{"formula": "monoclinic La8Au2In", "sg": "C2/m", "xc": "r²SCAN", "average QTAIM charge of La [e]": 0.73, "average QTAIM charge of Au [e]": -2.04, "average QTAIM charge of In [e]": -1.77}
{"formula": "monoclinic FrMnF4·2H2O", "sg": "C2/c", "xc": "r2SCAN+U", "m_e* along a [m_e]": 17, "m_e*[010] [m_e]": 41}